Relaxed structures from a DFT study of CHCHCCHCHCHO adsorbed on Rh(100)

They can include metastable forms and reference structures, such as a clean host or a free molecule. Learned potentials proposed many of the starting structures, and made any amorphous part.

A slab (C6H5ORh80), relaxed in rev-vdW-DF2 with the first 48 atoms held:
92
Lattice="10.7803 0 0 0 10.7803 0 0 0 25" pbc="T T F"
Rh 0 0 6
Rh 2.695 0 6
Rh 5.39 0 6
Rh 8.085 0 6
Rh 0 2.695 6
Rh 2.695 2.695 6
Rh 5.39 2.695 6
Rh 8.085 2.695 6
Rh 0 5.39 6
Rh 2.695 5.39 6
Rh 5.39 5.39 6
Rh 8.085 5.39 6
Rh 0 8.085 6
Rh 2.695 8.085 6
Rh 5.39 8.085 6
Rh 8.085 8.085 6
Rh 1.347 1.347 7.906
Rh 4.043 1.347 7.906
Rh 6.738 1.347 7.906
Rh 9.433 1.347 7.906
Rh 1.347 4.043 7.906
Rh 4.043 4.043 7.906
Rh 6.738 4.043 7.906
Rh 9.433 4.043 7.906
Rh 1.347 6.738 7.906
Rh 4.043 6.738 7.906
Rh 6.738 6.738 7.906
Rh 9.433 6.738 7.906
Rh 1.347 9.433 7.906
Rh 4.043 9.433 7.906
Rh 6.738 9.433 7.906
Rh 9.433 9.433 7.906
Rh 0 0 9.811
Rh 2.695 0 9.811
Rh 5.39 0 9.811
Rh 8.085 0 9.811
Rh 0 2.695 9.811
Rh 2.695 2.695 9.811
Rh 5.39 2.695 9.811
Rh 8.085 2.695 9.811
Rh 0 5.39 9.811
Rh 2.695 5.39 9.811
Rh 5.39 5.39 9.811
Rh 8.085 5.39 9.811
Rh 0 8.085 9.811
Rh 2.695 8.085 9.811
Rh 5.39 8.085 9.811
Rh 8.085 8.085 9.811
Rh 1.345 1.342 11.733
Rh 6.743 1.337 11.744
Rh 1.352 4.039 11.721
Rh 4.037 4.037 11.717
Rh 6.742 4.031 11.722
Rh 9.444 4.035 11.722
Rh 1.363 6.742 11.725
Rh 6.734 6.743 11.718
Rh 9.457 6.747 11.702
Rh 4.045 6.756 11.729
Rh 1.336 9.438 11.731
Rh 4.036 9.435 11.729
Rh 6.729 9.422 11.747
Rh 4.072 1.348 11.769
Rh 9.409 1.363 11.765
Rh 9.415 9.425 11.754
Rh 0.03 5.391 13.539
Rh 2.703 5.39 13.547
Rh 8.139 5.41 13.512
Rh 10.76 0.003 13.562
Rh 0.005 2.7 13.555
Rh 2.686 2.698 13.552
Rh 5.351 2.701 13.623
Rh 8.1 2.72 13.641
Rh 5.415 5.359 13.571
Rh 0.022 8.08 13.552
Rh 2.687 8.084 13.553
Rh 2.678 10.779 13.554
Rh 5.343 10.76 13.644
Rh 5.318 8.027 13.656
Rh 8.176 8.052 13.668
Rh 8.066 10.758 13.651
C 6.682 7.98 15.108
O 6.627 3.341 15.19
C 6.742 10.52 15.164
C 6.366 4.698 15.34
C 7.567 5.552 15.521
C 6.207 9.257 15.585
C 7.554 7.008 15.672
H 6.678 0.568 15.888
H 5.504 4.878 16.016
H 8.381 5.061 16.077
H 8.26 7.389 16.422
H 5.535 9.247 16.456

A slab (C6H5ORh80), relaxed in rev-vdW-DF2 with the first 48 atoms held:
92
Lattice="10.7803 0 0 0 10.7803 0 0 0 25" pbc="T T F"
Rh 0 0 6
Rh 2.695 0 6
Rh 5.39 0 6
Rh 8.085 0 6
Rh 0 2.695 6
Rh 2.695 2.695 6
Rh 5.39 2.695 6
Rh 8.085 2.695 6
Rh 0 5.39 6
Rh 2.695 5.39 6
Rh 5.39 5.39 6
Rh 8.085 5.39 6
Rh 0 8.085 6
Rh 2.695 8.085 6
Rh 5.39 8.085 6
Rh 8.085 8.085 6
Rh 1.347 1.347 7.906
Rh 4.043 1.347 7.906
Rh 6.738 1.347 7.906
Rh 9.433 1.347 7.906
Rh 1.347 4.043 7.906
Rh 4.043 4.043 7.906
Rh 6.738 4.043 7.906
Rh 9.433 4.043 7.906
Rh 1.347 6.738 7.906
Rh 4.043 6.738 7.906
Rh 6.738 6.738 7.906
Rh 9.433 6.738 7.906
Rh 1.347 9.433 7.906
Rh 4.043 9.433 7.906
Rh 6.738 9.433 7.906
Rh 9.433 9.433 7.906
Rh 0 0 9.811
Rh 2.695 0 9.811
Rh 5.39 0 9.811
Rh 8.085 0 9.811
Rh 0 2.695 9.811
Rh 2.695 2.695 9.811
Rh 5.39 2.695 9.811
Rh 8.085 2.695 9.811
Rh 0 5.39 9.811
Rh 2.695 5.39 9.811
Rh 5.39 5.39 9.811
Rh 8.085 5.39 9.811
Rh 0 8.085 9.811
Rh 2.695 8.085 9.811
Rh 5.39 8.085 9.811
Rh 8.085 8.085 9.811
Rh 4.044 1.336 11.746
Rh 6.733 1.338 11.737
Rh 1.365 1.35 11.738
Rh 4.039 4.039 11.72
Rh 6.739 4.04 11.715
Rh 9.44 4.045 11.726
Rh 1.344 4.051 11.729
Rh 1.339 6.742 11.728
Rh 4.04 6.733 11.709
Rh 6.737 6.743 11.723
Rh 1.353 9.432 11.737
Rh 4.045 9.429 11.729
Rh 6.746 9.43 11.736
Rh 9.436 9.428 11.738
Rh 9.434 1.329 11.753
Rh 9.41 6.756 11.75
Rh 5.392 2.716 13.55
Rh 8.087 2.721 13.547
Rh 5.388 5.358 13.538
Rh 0.01 0.024 13.622
Rh 2.708 0.108 13.64
Rh 8.106 0.072 13.602
Rh 0.002 2.708 13.554
Rh 2.699 2.74 13.553
Rh 2.693 5.401 13.55
Rh 8.083 5.378 13.551
Rh 10.776 5.407 13.555
Rh 2.705 8.039 13.616
Rh 5.372 7.956 13.575
Rh 8.076 8.042 13.624
Rh 0.019 8.089 13.638
Rh 5.417 0.046 13.655
C 2.764 9.42 15.101
C 0.233 9.405 15.157
C 5.288 9.415 15.276
O 7.72 9.553 15.256
H 5.335 8.252 15.391
C 4.001 10.04 15.527
C 6.529 10.12 15.504
C 1.499 9.917 15.581
H 10.17 9.471 15.862
H 6.557 0.197 16.193
H 3.959 0.077 16.261
H 1.511 10.608 16.438

A slab (C6H5ORh80), relaxed in rev-vdW-DF2 with the first 48 atoms held:
92
Lattice="10.7803 0 0 0 10.7803 0 0 0 25" pbc="T T F"
Rh 0 0 6
Rh 2.695 0 6
Rh 5.39 0 6
Rh 8.085 0 6
Rh 0 2.695 6
Rh 2.695 2.695 6
Rh 5.39 2.695 6
Rh 8.085 2.695 6
Rh 0 5.39 6
Rh 2.695 5.39 6
Rh 5.39 5.39 6
Rh 8.085 5.39 6
Rh 0 8.085 6
Rh 2.695 8.085 6
Rh 5.39 8.085 6
Rh 8.085 8.085 6
Rh 1.347 1.347 7.906
Rh 4.043 1.347 7.906
Rh 6.738 1.347 7.906
Rh 9.433 1.347 7.906
Rh 1.347 4.043 7.906
Rh 4.043 4.043 7.906
Rh 6.738 4.043 7.906
Rh 9.433 4.043 7.906
Rh 1.347 6.738 7.906
Rh 4.043 6.738 7.906
Rh 6.738 6.738 7.906
Rh 9.433 6.738 7.906
Rh 1.347 9.433 7.906
Rh 4.043 9.433 7.906
Rh 6.738 9.433 7.906
Rh 9.433 9.433 7.906
Rh 0 0 9.811
Rh 2.695 0 9.811
Rh 5.39 0 9.811
Rh 8.085 0 9.811
Rh 0 2.695 9.811
Rh 2.695 2.695 9.811
Rh 5.39 2.695 9.811
Rh 8.085 2.695 9.811
Rh 0 5.39 9.811
Rh 2.695 5.39 9.811
Rh 5.39 5.39 9.811
Rh 8.085 5.39 9.811
Rh 0 8.085 9.811
Rh 2.695 8.085 9.811
Rh 5.39 8.085 9.811
Rh 8.085 8.085 9.811
Rh 1.348 1.341 11.731
Rh 6.745 1.342 11.744
Rh 1.348 4.039 11.716
Rh 4.037 4.038 11.713
Rh 6.734 4.034 11.727
Rh 9.439 4.041 11.716
Rh 1.358 6.744 11.72
Rh 4.057 6.748 11.73
Rh 6.74 6.744 11.721
Rh 9.441 6.739 11.708
Rh 1.34 9.437 11.729
Rh 4.038 9.433 11.729
Rh 6.733 9.422 11.749
Rh 9.418 9.42 11.749
Rh 4.075 1.351 11.771
Rh 9.413 1.364 11.755
Rh 0.02 5.389 13.534
Rh 2.674 5.387 13.537
Rh 2.681 -0.001 13.553
Rh 10.764 0.002 13.558
Rh 0.009 2.7 13.55
Rh 2.688 2.698 13.552
Rh 5.371 2.695 13.62
Rh 8.124 2.704 13.622
Rh 5.28 5.399 13.591
Rh 8.154 5.401 13.573
Rh 0.026 8.08 13.55
Rh 2.686 8.088 13.553
Rh 5.349 10.774 13.646
Rh 8.078 10.764 13.646
Rh 5.331 8.042 13.652
Rh 8.194 8.057 13.686
C 6.679 4.803 15.115
C 6.685 8.037 15.112
O 6.762 3.449 15.19
C 6.755 10.572 15.16
H 5.587 5.216 15.372
C 7.724 5.684 15.623
C 6.189 9.319 15.565
C 7.609 7.137 15.718
H 6.701 0.621 15.883
H 8.504 5.225 16.239
H 5.503 9.313 16.424
H 8.25 7.581 16.491

A slab (C6H5ORh80), relaxed in rev-vdW-DF2 with the first 48 atoms held:
92
Lattice="10.7803 0 0 0 10.7803 0 0 0 25" pbc="T T F"
Rh 0 0 6
Rh 2.695 0 6
Rh 5.39 0 6
Rh 8.085 0 6
Rh 0 2.695 6
Rh 2.695 2.695 6
Rh 5.39 2.695 6
Rh 8.085 2.695 6
Rh 0 5.39 6
Rh 2.695 5.39 6
Rh 5.39 5.39 6
Rh 8.085 5.39 6
Rh 0 8.085 6
Rh 2.695 8.085 6
Rh 5.39 8.085 6
Rh 8.085 8.085 6
Rh 1.347 1.347 7.906
Rh 4.043 1.347 7.906
Rh 6.738 1.347 7.906
Rh 9.433 1.347 7.906
Rh 1.347 4.043 7.906
Rh 4.043 4.043 7.906
Rh 6.738 4.043 7.906
Rh 9.433 4.043 7.906
Rh 1.347 6.738 7.906
Rh 4.043 6.738 7.906
Rh 6.738 6.738 7.906
Rh 9.433 6.738 7.906
Rh 1.347 9.433 7.906
Rh 4.043 9.433 7.906
Rh 6.738 9.433 7.906
Rh 9.433 9.433 7.906
Rh 0 0 9.811
Rh 2.695 0 9.811
Rh 5.39 0 9.811
Rh 8.085 0 9.811
Rh 0 2.695 9.811
Rh 2.695 2.695 9.811
Rh 5.39 2.695 9.811
Rh 8.085 2.695 9.811
Rh 0 5.39 9.811
Rh 2.695 5.39 9.811
Rh 5.39 5.39 9.811
Rh 8.085 5.39 9.811
Rh 0 8.085 9.811
Rh 2.695 8.085 9.811
Rh 5.39 8.085 9.811
Rh 8.085 8.085 9.811
Rh 6.721 1.345 11.738
Rh 1.353 1.357 11.737
Rh 4.041 1.359 11.746
Rh 1.34 4.045 11.736
Rh 4.04 4.046 11.729
Rh 6.732 4.043 11.737
Rh 9.429 4.047 11.738
Rh 1.349 6.732 11.723
Rh 4.045 6.742 11.708
Rh 6.746 6.734 11.728
Rh 1.346 9.435 11.715
Rh 4.046 9.437 11.72
Rh 6.741 9.424 11.729
Rh 9.426 9.43 11.726
Rh 9.431 1.367 11.754
Rh 9.456 6.72 11.75
Rh 2.698 8.117 13.538
Rh 2.693 10.759 13.55
Rh 10.779 10.755 13.547
Rh 5.378 2.587 13.64
Rh 10.76 2.623 13.602
Rh 8.075 2.672 13.622
Rh 0.009 5.433 13.624
Rh 5.381 5.437 13.615
Rh 8.067 5.387 13.637
Rh 2.713 5.52 13.575
Rh 0.002 8.098 13.552
Rh 5.392 8.075 13.55
Rh 8.09 8.069 13.555
Rh 5.386 10.735 13.553
Rh 8.084 10.767 13.554
Rh 2.669 2.648 13.656
C 5.322 4.056 15.1
C 7.854 4.071 15.157
O 0.366 3.924 15.255
C 2.799 4.058 15.275
H 2.752 5.222 15.387
C 1.557 3.355 15.504
C 4.085 3.435 15.527
C 6.587 3.559 15.58
H 8.696 4.005 15.862
H 1.526 2.499 16.194
H 4.13 2.62 16.263
H 6.574 2.868 16.438

A slab (C6H5ORh80), relaxed in rev-vdW-DF2 with the first 48 atoms held:
92
Lattice="10.7803 0 0 0 10.7803 0 0 0 25" pbc="T T F"
Rh 0 0 6
Rh 2.695 0 6
Rh 5.39 0 6
Rh 8.085 0 6
Rh 0 2.695 6
Rh 2.695 2.695 6
Rh 5.39 2.695 6
Rh 8.085 2.695 6
Rh 0 5.39 6
Rh 2.695 5.39 6
Rh 5.39 5.39 6
Rh 8.085 5.39 6
Rh 0 8.085 6
Rh 2.695 8.085 6
Rh 5.39 8.085 6
Rh 8.085 8.085 6
Rh 1.347 1.347 7.906
Rh 4.043 1.347 7.906
Rh 6.738 1.347 7.906
Rh 9.433 1.347 7.906
Rh 1.347 4.043 7.906
Rh 4.043 4.043 7.906
Rh 6.738 4.043 7.906
Rh 9.433 4.043 7.906
Rh 1.347 6.738 7.906
Rh 4.043 6.738 7.906
Rh 6.738 6.738 7.906
Rh 9.433 6.738 7.906
Rh 1.347 9.433 7.906
Rh 4.043 9.433 7.906
Rh 6.738 9.433 7.906
Rh 9.433 9.433 7.906
Rh 0 0 9.811
Rh 2.695 0 9.811
Rh 5.39 0 9.811
Rh 8.085 0 9.811
Rh 0 2.695 9.811
Rh 2.695 2.695 9.811
Rh 5.39 2.695 9.811
Rh 8.085 2.695 9.811
Rh 0 5.39 9.811
Rh 2.695 5.39 9.811
Rh 5.39 5.39 9.811
Rh 8.085 5.39 9.811
Rh 0 8.085 9.811
Rh 2.695 8.085 9.811
Rh 5.39 8.085 9.811
Rh 8.085 8.085 9.811
Rh 4.044 1.337 11.726
Rh 6.748 1.347 11.718
Rh 1.352 1.352 11.744
Rh 9.454 1.365 11.747
Rh 1.353 4.032 11.723
Rh 4.058 4.036 11.723
Rh 6.745 4.039 11.727
Rh 9.45 4.051 11.744
Rh 1.364 6.721 11.738
Rh 4.039 6.748 11.724
Rh 9.415 6.75 11.715
Rh 1.341 9.427 11.734
Rh 4.035 9.424 11.729
Rh 6.735 9.42 11.726
Rh 9.426 9.443 11.725
Rh 6.702 6.719 11.757
Rh 8.067 5.39 13.547
Rh 2.702 10.753 13.545
Rh 5.393 10.761 13.544
Rh 8.088 0.003 13.55
Rh 10.777 0.013 13.555
Rh 2.732 2.624 13.624
Rh 5.444 2.645 13.555
Rh 8.099 2.692 13.556
Rh 2.709 5.412 13.64
Rh 5.424 5.383 13.622
Rh 10.674 5.4 13.608
Rh 5.362 8.099 13.559
Rh 8.076 8.094 13.551
Rh 10.748 8.1 13.611
Rh 0.048 2.724 13.65
Rh 2.634 8.058 13.674
C 1.31 5.146 15.045
O 4.051 4.83 15.187
C 1.259 7.666 15.16
C 3.792 3.513 15.394
C 1.238 3.781 15.55
C 0.789 6.363 15.58
C 2.462 3.017 15.696
H 4.635 2.951 15.841
H 1.204 8.458 15.925
H 0.419 3.522 16.239
H 2.412 2.09 16.275
H 0.137 6.317 16.466
